First-principles data

Within r2SCAN and r2SCAN+rVV10, MgCd2Se2S [Cmc21] (remark: signs depend on the cell's orientation) is found to have an electro-optic coefficient r33 of -2.44 pm/V, an electro-optic coefficient r42 of 1.35 pm/V, an electro-optic coefficient r23 of 1.32 pm/V, an electro-optic coefficient r13 of 1.26 pm/V and an electro-optic coefficient r51 of 1.14 pm/V.
Within r2SCAN and r2SCAN+rVV10, GeO2N [Pm] (remark: signs depend on the cell's orientation) is found to have an electro-optic coefficient r11 of 1.11 pm/V, an electro-optic coefficient r31 of -0.93 pm/V, an electro-optic coefficient r33 of 0.59 pm/V, an electro-optic coefficient r62 of -0.57 pm/V, an electro-optic coefficient r13 of -0.34 pm/V and an electro-optic coefficient r21 of -0.21 pm/V.
Rb2S2 [P-62m] was studied in r2SCAN and r2SCAN+rVV10 (remark: signs depend on the cell's orientation), where its electro-optic coefficient r11 equals -0.35 pm/V.
K2GeF6 [P63mc] was studied in r2SCAN (remark: signs depend on the cell's orientation), where its electro-optic coefficient r13 equals -0.26 pm/V, its electro-optic coefficient r51 equals -0.14 pm/V and its electro-optic coefficient r33 equals -0.11 pm/V.
Na2ZnGeO4 [Pc] was studied in r2SCAN (remark: signs depend on the cell's orientation), where its electro-optic coefficient r51 equals 0.11 pm/V, its electro-optic coefficient r23 equals -0.09 pm/V, its electro-optic coefficient r33 equals -0.03 pm/V and its electro-optic coefficient r21 equals 0.01 pm/V.
LiAsF6·3H2O [P63mc] was studied in r2SCAN and r2SCAN+rVV10 (remark: signs depend on the cell's orientation), where its electro-optic coefficient r33 equals -1.01 pm/V, its electro-optic coefficient r13 equals 0.60 pm/V and its electro-optic coefficient r51 equals -0.16 pm/V.
Within r2SCAN, Ca8N4Se [F-43m] (remark: signs depend on the cell's orientation) is found to have an electro-optic coefficient r41 of 3.33 pm/V.
Within r2SCAN and r2SCAN+rVV10, SrCaZnAs2 [Cmc21] (remark: signs depend on the cell's orientation) is found to have an electro-optic coefficient r23 of -0.64 pm/V, an electro-optic coefficient r13 of -0.56 pm/V, an electro-optic coefficient r33 of 0.40 pm/V, an electro-optic coefficient r42 of -0.12 pm/V and an electro-optic coefficient r51 of -0.04 pm/V.
Within r2SCAN, Cu3TaSe3S [R3m] (remark: signs depend on the cell's orientation) is found to have an electro-optic coefficient r22 of -0.77 pm/V, an electro-optic coefficient r33 of 0.75 pm/V, an electro-optic coefficient r51 of -0.27 pm/V and an electro-optic coefficient r13 of -0.19 pm/V.
Within r2SCAN, Ca2ZnAs2 [Cmc21] (remark: signs depend on the cell's orientation) is found to have an electro-optic coefficient r33 of 1.08 pm/V, an electro-optic coefficient r23 of 0.72 pm/V, an electro-optic coefficient r51 of -0.26 pm/V, an electro-optic coefficient r13 of 0.20 pm/V and an electro-optic coefficient r42 of -0.15 pm/V.
Within r2SCAN, P2Se2O9 [Cc] (remark: signs depend on the cell's orientation) is found to have an electro-optic coefficient r51 of -8.77 pm/V, an electro-optic coefficient r11 of -6.29 pm/V, an electro-optic coefficient r33 of 4.77 pm/V, an electro-optic coefficient r31 of -3.95 pm/V, an electro-optic coefficient r13 of 3.75 pm/V and an electro-optic coefficient r62 of -3.15 pm/V.
SmMg2H7 [P41212] was studied in r2SCAN (remark: signs depend on the cell's orientation), where its electro-optic coefficient r41 equals 0.69 pm/V.